First-principles data

Formula & System & Theory & ⟨Σq_IAO⟩ of the outer waters [e] \\
\hline
aqueous [Ga(OH)2(H2O)4]⁺ & octahedral, singlet & ωB97M-V/SMD//B3LYP-D4 with 12 explicit outer waters & 0.27 \\
[MnO2(OH)2](aq) & tetrahedral, doublet & ωB97M-V/SMD//B3LYP-D4 with 12 explicit outer waters & 0.20 \\
aqueous C6H6O & singlet; ligand, in any protonation state: phenolate & ωB97M-V/SMD//B3LYP-D4 with 12 explicit outer waters & 0.01 \\
aqueous [TiO(H2O)5]²⁺ ion & octahedrally coordinated, singlet spin state & ωB97M-V/SMD//B3LYP-D4 with 12 explicit outer waters & 0.76 \\